First-principles data

[r2SCAN] ordered Mg₀.₅Zn₀.₅HfPt₂ in R3̄m, rhombohedral: volume = 16.6 Å³/atom
[r2SCAN] TiVGe in Pnma: volume = 15.0 Å³/atom
[PET-OMAD-S (machine-learned potential)] LaIrPtSi₂ in P4/nmm, tetragonal: volume = 17.5 Å³/atom
[r2SCAN+rVV10] FeNiZn₂ in P4/mmm, tetragonal: volume = 12.0 Å³/atom
[r2SCAN] NbVP₈ in C2, monoclinic: volume = 16.6 Å³/atom
[PBEsol] ordered Cs₀.₅K₀.₅MgSb₀.₅As₀.₅ in Imm2, orthorhombic: volume = 31.5 Å³/atom
[r2SCAN] VCr in Imma, orthorhombic: volume = 12.2 Å³/atom
[HSE06+D3] NaH₃O₂ in Pbca, orthorhombic: volume = 8.7 Å³/atom
[r2SCAN] FePt2Mn in Cmmm: volume = 14.5 Å³/atom
[HSE06] ordered Hf₁.₅Ti₀.₅V₃Mo₂ in Cm, monoclinic: volume = 15.8 Å³/atom
[HSE06] Pd3Pt3AlIn in C2/m: volume = 15.3 Å³/atom
[r2SCAN] MgPt2Ni in I4/mmm: volume = 14.2 Å³/atom
[LDA] NpTe in Fm-3m: volume = 27.6 Å³/atom
[PET-OMat-S (machine-learned potential)] Ir₅Rh₄Co in P4/mmm, tetragonal: volume = 13.9 Å³/atom
[PBEsol] Sc₂ZrN₃ in Immm, orthorhombic: volume = 11.3 Å³/atom
[PBEsol] In₈Sn₃ in C2/m, monoclinic: volume = 25.8 Å³/atom
[PET-OMat-S (machine-learned potential)] CrFe₃Ir₄ in I4/mmm, tetragonal: volume = 12.6 Å³/atom
[r2SCAN] BaSn₂Te₃ in C2/m, monoclinic: volume = 36.3 Å³/atom
[EAM (force field)] ordered Ta₃W₀.₅Mo₀.₅ in I4/mmm, tetragonal: volume = 17.3 Å³/atom
[r2SCAN] ordered Hf₀.₅Ti₀.₅VO₄ in Cmmm, orthorhombic: volume = 10.6 Å³/atom
[HSEsol] ordered Na₀.₅Li₀.₅BC in Pmm2, orthorhombic: volume = 8.6 Å³/atom
[PET-MAD-S 1.6 (machine-learned potential)] Fr₂VOF₅ in I4mm, tetragonal: volume = 20.4 Å³/atom
[r2SCAN] LaFeCoB₂ in I4̄m2, tetragonal: volume = 13.4 Å³/atom
[r2SCAN] SrMgAgSn₂ in I4̄m2, tetragonal: volume = 26.5 Å³/atom